Calculated properties

r2SCAN+rVV10 on rescaled PBEsol geometries gives the solute Ag on the (111) surface of Ni (Fm-3m) (unreconstructed, with the A step (close-packed, with a square microfacet), on the vicinal (557) surface with terraces 12.0 Å wide, one Ag per 7.3 Å of step, with Ag in place of a top-layer Ni atom at the step's foot) a magnetic moment of Ag of 0.0 μB.